First-principles data

| formula | space group | system | theory | remark | workfunction [eV] | experiment |
|---|---|---|---|---|---|---|
| tetragonal TiNb2Mo3 | #123 | (110) facet, 9.0 Å film | DFT-PBEsol | - | 4.56 | - |
| tetragonal Fe8Sn | #139 | (001) facet, 5.3 Å film | DFT-r2SCAN | - | 4.63 | - |
| tetragonal TaWMo | #107 | (110) facet, 13.5 Å film | MS-PBEl | - | 4.51 | - |
| tetragonal CoNi2Cu | #123 | (110) facet, 7.0 Å film | HSE12s | doubtful: the run may have ended in a false, metastable or unconverged electronic or spin state | 4.01 | - |
| orthorhombic CoIn2 | #70 | (100) facet, 3.9 Å film | DFT-r2SCAN | - | 4.20 | - |
| rhombohedral Pd2NiAu | #166 | (11-20) facet, 6.9 Å film | DFT-PBEsol | - | 4.90 | - |
| orthorhombic Sc2Pd2Ga | #71 | (100) facet, 6.4 Å film | DFT-HSE06 | - | 3.85 | - |
| rhombohedral Ti2CAs | #166 | (11-20) facet, 4.8 Å film | DFT-PBEsol | - | 4.43 | - |
| triclinic FePdNi3 | #2 | (100) facet, 8.2 Å film | DFT-PBEsol | - | 4.72 | - |
| MgCuP | P63mc | (10-10) surface, 13.7 Å film | DFT-HSE06 | doubtful: the run may have ended in a false, metastable or unconverged electronic or spin state | 4.50 | - |
| rhombohedral Ta2Mo5 | #166 | (10-11) facet, 11.4 Å film | DFT-r2SCAN | - | 3.86 | - |
| AuIn3 | - | thin film exposing the (100) face, about 10 Å thick, with Ag for the outermost In | DFT (LDA) | doubtful: the cells may differ in a second way, such as a distortion that only some of them made, so their differences needn't come from the stated change | 4.52 | - |
| hexagonal Mn3N | #187 | (11-20) facet, 5.1 Å film | DFT-HSE06 | doubtful: the result may owe much to the strain of another method's geometry | 3.59 | - |
| orthorhombic HfSe5 | #63 | freestanding sheet, 1 layer | BEEF-vdW | - | 5.30 | - |
| monoclinic TiSn2TaS8 | #10 | freestanding sheet, 2 layers | DFT (LDA) | - | 6.05 | - |
| rhombohedral KRhSe2 | #160 | (11-20) facet, 3.8 Å film | DFT-HSE06 | - | 3.81 | - |
| rhombohedral Ni3Cu2 | #166 | (10-11) facet, 4.3 Å film | optB88-vdW | - | 4.77 | - |
| WIr2Ga | - | thin film exposing the (110) face, about 10 Å thick, with Al for the outermost Ga | DFT-r2SCAN | - | 4.83 | - |
| tetragonal U2RhC2 | #139 | (001) facet, 18.5 Å film | optB86b-vdW | - | 3.27 | - |
| B31 nickel monosilicide | - | (001) facet, 13.8 Å film | DFT-r2SCAN | - | 4.51 | NiSi (Pnma): work function = 4.82 eV |
| dicobalt germanide (Co2Ge) | - | thin film exposing the (100) face, about 7 Å thick, with Ni for the outermost Co | DFT-HSE06 | doubtful: the run may have ended in a false, metastable or unconverged electronic or spin state | 4.53 | - |
| tetragonal Y5Ru4Ni | #123 | (110) facet, 4.8 Å film | DFT-PBEsol | - | 3.07 | - |
| rhombohedral PtAl4Si | #166 | (10-10) facet, 4.9 Å film | DFT-HSE06 | - | 4.17 | - |
| Co3Ge2 | R-3m | (10-11) surface, 16.6 Å film | DFT-PBEsol | - | 4.57 | - |